compound & case & theory & remark & energy of the heaped or upright form less the flat-lying form [eV] \\
\hline
4-atom Mo nucleus on low-cristobalite SiO$_2$(101) covered with 4.9 Si-CH$_3$ moieties per nm² & unreacted with the surface & r2SCAN+rVV10 & this method missed its lab check & -0.67 \\
a 3-atom Rh cluster on Cu(100) & unreacted with the surface & r2SCAN+rVV10 & this method missed its lab check & 1.97 \\